DFT results

crystal & space group & functional & remark & DMFT optical spectral weight below 0.5 eV relative to band theory [%] & visible light transmittance of a 10 nm metal film (DMFT) [%] & DMFT solar absorptance of a flat metal surface [%] & DMFT-calculated linear absorption coefficient for 633 nm light [per μm] & DMFT reflectance at 633 nm [%] & paramagnetic band gap in the DMFT optical calculation [eV] \\
\hline
HoVO3 & Pnma & r2SCAN+DMFT at 600 K with no U on the anions & as a metal, which may be false; 4f levels left out & 2 & 87 & 85 & 4.5 & 14 & 0.0 \\